Within r2SCAN, the (1 1 0) surface of In₂Pd₃Sb (space group No. 63) (slab thickness = 12.2 Å) is found to have a calculated bandgap of 0.00 eV.
The (1 0 0) surface of Au₃Si₂Sr (space group No. 12) (slab thickness = 21.9 Å) was studied in HISS, where its calculated bandgap equals 0.00 eV.
The (11-20) surface of Pd2NiAu (space group R-3m) (5.5 Å film) was studied in r2SCAN, where its calculated bandgap equals 0.00 eV.
Within HSE06, the (1 1 0) surface of Al₂CrIr (space group No. 225) (slab thickness = 6.4 Å) is found to have a calculated bandgap of 0.00 eV.
Within HSE06, Ag₃S₂SbSe₂ (space group No. 1) is found to have a calculated bandgap of 0.87 eV.
AgP₂S₆V (space group No. 13) was studied in HSE06+D3(BJ) (remark: not the ground state; doubtful), where its calculated bandgap equals 1.38 eV.
Within MS1, CdSn₄Te₅ (space group No. 87) is found to have a calculated bandgap of 0.00 eV.
Within HSE06, CdZn2SSe2 (space group Cm) is found to have a calculated bandgap of 2.07 eV.
Within sX-LDA, BeCu2Br4 (space group I-42m) is found to have a calculated bandgap of 4.02 eV.
The (0 0 1) surface of C₃Cr₂Ta₂ (space group No. 12) (slab thickness = 9.7 Å) was studied in HISS, where its calculated bandgap equals 0.00 eV.
Within HSE06, the (1 0 0) surface of Nb₆PtV (space group No. 139) (slab thickness = 4.6 Å) is found to have a calculated bandgap of 0.00 eV.
SrPbGe (space group Pnma) was studied in r2SCAN, where its calculated bandgap equals 0.00 eV.